Simulation summary

Within HSE06 + SOC, electron carriers in InCu2YO4 (space group P-3m1) is found to have a Seebeck coefficient at 900 K (doping 1e+18 per cm³) of -564 μV/K, a Seebeck coefficient at 900 K (doping 1e+19 per cm³) of -366 μV/K and a Seebeck coefficient at 900 K (doping 1e+20 per cm³) of -175 μV/K.

Within r²SCAN + SOC, free holes in Hf2N2S (space group P-3m1) is found to have a Seebeck coefficient at 600 K (doping 1e+18 per cm³) of 495 μV/K, a Seebeck coefficient at 600 K (doping 1e+19 per cm³) of 300 μV/K, a Seebeck coefficient at 600 K (doping 1e+20 per cm³) of 132 μV/K and a Seebeck coefficient at 600 K (doping 1e+21 per cm³) of 50 μV/K.

HfSc3Ag3S8 (space group C2/m) was studied in r2SCAN, where its volume equals 21 Å³/atom.

Within r²SCAN + SOC, free holes in Cu3NaTe2 (space group R-3m) (remark: The undoped crystal's own electrons and holes change the coefficient by 10 μV/K or more up to 10¹⁸ per cm³ at 600 K and up to 10¹⁹ at 900 K, and the second set's often at heavier doping and lower temperature too. Those values, of which some even have their sign reversed, hang on the gap, and on giving electrons and holes the same relaxation time. r2SCAN usually makes a gap too narrow. HSE06 gives these bands a gap of 0.79 eV) is found to have a Seebeck coefficient at 300 K (doping 1e+18 per cm³) of 399 μV/K, a Seebeck coefficient at 300 K (doping 1e+19 per cm³) of 213 μV/K, a Seebeck coefficient at 300 K (doping 1e+20 per cm³) of 80 μV/K and a Seebeck coefficient at 300 K (doping 1e+21 per cm³) of 57 μV/K.

Al2BaGeO6 (space group C2/c) was studied in r2SCAN (remark: has imaginary modes), where its most imaginary phonon frequency equals -45 cm-1, its highest phonon frequency equals 944 cm-1 and its highest longitudinal phonon frequency at gamma equals 944 cm-1.

Within r2SCAN, magnesium tin nitride (MgSnN2) (space group I-42d) (remark: signs depend on the cell's orientation) is found to have a piezoelectric stress coefficient (e14) of 0.55 C/m² and a piezoelectric stress coefficient (e36) of 0.64 C/m².

Within r2SCAN, hexagonal zinc selenide is found to have a band gap's slope at 300 K (by thermal expansion) of -0.12 meV/K, a band gap's zero point shift (by thermal expansion) of -20 meV and a band gap's shift at 300 K (by thermal expansion) of -43 meV.

Free holes in SnCdAg2Te4 (space group I-42m) was studied in r²SCAN + SOC (remark: The undoped crystal's own electrons and holes change the coefficient by 10 μV/K or more up to 10¹⁹ per cm³ at 300 K, up to 10¹⁹ at 600 K and up to 10²⁰ at 900 K, and the second set's often at heavier doping and lower temperature too. Those values, of which some even have their sign reversed, hang on the gap, and on giving electrons and holes the same relaxation time. r2SCAN usually makes a gap too narrow. HSE06 gives these bands a gap of 0.38 eV), where its Seebeck coefficient at 600 K (doping 1e+18 per cm³) equals -70 μV/K, its Seebeck coefficient at 600 K (doping 1e+19 per cm³) equals 100 μV/K, its Seebeck coefficient at 600 K (doping 1e+20 per cm³) equals 166 μV/K and its Seebeck coefficient at 600 K (doping 1e+21 per cm³) equals 70 μV/K.